Calculations on Y3GeN2 [P6_3/mmc] with DFT-LDA yield a net spin moment of 0.00 μB/atom.
With r²SCAN, we obtain for Pd5Au2Ga [I4/mmm] (remark: the magnetic order is undecided) a maximum local magnetic moment of 0.13 μB, a magnetization of 0.04 T, an absolute DOS spin polarization at EF of 36 % and an energetic preference for ferromagnetism over the lowest-lying alternative ordering of 1 meV per magnetic atom.
With r2SCAN+rVV10, we obtain for La10Sb3Te3 [P-62m] a mean atomic volume of 32.3 Å³ per atom.
With band alignment (HSE06, as a correction to r2SCAN+rVV10), we obtain for the (1 1 -1) surface of K3BP2 [C2/c] (remark: about 0.9 eV less on a face of like energy) an OER driving force of photogenerated holes at pH 7 from HSE06 of -1.84 eV and a HSE06 limiting driving force for water splitting at pH 7 on the most stable surface of -1.84 eV.
Calculations on K2AgNbS4 [Fddd] with DD-r2SCANH with spin-orbit coupling yield a calculated E_gap of 3.96 eV.
Calculations on Rb2Mo(O2)4 [P2_1/c] with HSE yield a calculated E_gap of 3.26 eV.
With r²SCAN, we obtain for BaMn2O4 [Pbcm] a volumetric mass density of 5.58 g/cc, an energy above the lowest-energy combination of other phases of 66 meV per atom and a cohesive energy (E_coh) of 5.20 eV per atom.
With the study of a defect in HSE06 (with r2SCAN's lattice and size correction), we obtain for the Se interstitial in Ca2MoO5 [C2] a HSE06 donor charge transition level below the conduction band minimum of 2.27 eV, an EA − E_VBM of the defect (HSE06) of 3.71 eV and a HSE06 energy separation between the deepest defect level and the nearest band edge of 2.27 eV.
With GGA-PBEsol, we obtain for Cr4OsGaC2 [P-6m2] an elastic shear modulus of 161 GPa and an elastic modulus (E) of 402 GPa.
With HSE, we obtain for Ag2HgSnSeS3 [Pc] a formation energy per atom of -0.33 eV per atom.
Calculations on ScPt5Ge [P4/mmm] with r²SCAN yield an E_form of the lowest-energy stoichiometric antisite pair of 2.57 eV.
Calculations on Te17Se12 [P1] with r2SCAN+rVV10 yield a K0 of 12 GPa.